DFT results

Crystal & Space group & Functional & Net moment [μB/atom] \\
\hline
MgCuP & #62 & r2SCAN meta-GGA & 0.00 \\